First-principles data

With rev-vdW-DF2, we obtain for the band of the N-C stretch of CH2 bonded to C and N (mixed with the C-C stretch of CH3 bonded to C; 2 modes per cell) at the reacting site after the step O-H* + Hf(NEtMe)4 → O-Hf(NEtMe)3* + HNEtMe on OH-terminated amorphous SiO2 (4.1 OH nm⁻²) (1.5 nm² supercell) (remark: such values missed their lab check in r2SCAN+rVV10; one small patch, and a learned potential made the glass; the product may have lower forms) an intensity-weighted mean harmonic frequency of 861 1/cm.